DFT results

With r2SCAN, we obtain for Mn2Co2Ni2InGa [P-4m2] a saturation magnetisation μ_0M_s of 1.18 T and a spin polarization at the Fermi level of 46 %.
Calculations on V3WCr4 [P4/mmm] with r2SCAN yield a magnetization M of 0.00 μB/atom.
Calculations on W5Ge3 [I4/mcm] with r2SCAN yield an interband imaginary permittivity ε″ at 3 eV of 20 and an interband imaginary permittivity ε″ at 5 eV of 12.
With r2SCAN, we obtain for BaIn2O4 [P2_1/m] a C11 of 238 GPa, a C12 of 62.7 GPa, a C13 of 61.0 GPa, a C22 of 167 GPa, a C23 of 82.5 GPa and a C33 of 180 GPa.